When Pd2Pt9Sb [P4/mmm] is calculated with r2SCAN meta-GGA, the E_f is -0.07 eV/atom.
We ran r2SCAN meta-GGA on trigonal BiCNZr3 [P-3m1, no. 164] and found that its E_f is -1.07 eV/atom.